First-principles data

* a-InGaZnO$_4$ cooled at a rate of 3 × 10¹² K/s, O atom (bonded to 1 Ga and 3 Zn at 1.85 to 2.05 Å), non-defective cell, melt-quench realization 1: r2SCAN meta-GGA (remark: such values missed their lab check; a learned potential made the glass) ¹⁷O QCC (C_Q) 2.21 MHz, η (EFG) 0.26